r2SCAN run on Si4Ge3C in P-43m (remark: doubtful: it includes the strain energy of another functional's geometry) finished: energy relative to the composition-weighted average of SiC and SiGe in their F-43m forms = 283.8 meV atom⁻¹
PBE run on Si4GeC3 in #215 finished: energy relative to the composition-weighted average of SiC and SiGe in their F-43m forms = 403.0 meV atom⁻¹